Task: estimate the rev-vdW-DF2//r2SCAN+rVV10 result for the removal of one surface atom as H2O(g) on hydroxylated monoclinic ZrO2(-111), with 4.5 bridging OH per nm², after adsorbing 1.5 HCl per nm² (1.33 nm² cell) (remark: not checked against measurements; a rebuilt layer, which a real surface needn't reach; an upper bound).
Answer: energy of removal at the most favourable site found, using surface ligands where any are needed 1.07 eV

Q: What does RPBE//r2SCAN+rVV10 give for the removal of one surface atom as Ti(g) on rearranged form of bare C54-TiSi2(001), after adsorbing 11.5 H per nm² (surface area of 1.57 nm² per cell) (remark: not checked against measurements; a rebuilt layer, which a real surface needn't reach; an upper bound)?
A: The energy of removal at the most favourable site found, using surface ligands where any are needed is 6.58 eV.

Task: estimate the RPBE//r2SCAN+rVV10 result for the removal of one surface atom as NiCl2(g) on NiAl(110) slab, initially bare, with Cl surface coverage of 17.3 atoms per square nanometre (surface area of 0.92 nm² per cell) (remark: not checked against measurements; a rebuilt layer, which a real surface needn't reach; an upper bound).
Answer: energy of removal at the most favourable site found, using surface ligands where any are needed 1.19 eV

Task: estimate the rev-vdW-DF2//r2SCAN+rVV10 result for the removal of one surface atom as WF6(g) on W(110) surface carrying 10.6 adsorbed fluorine atoms per nm², with no termination before adsorption (surface area of 0.85 nm² per cell) (remark: not checked against measurements; an upper bound).
Answer: energy of removal at the most favourable site found, using surface ligands where any are needed 5.73 eV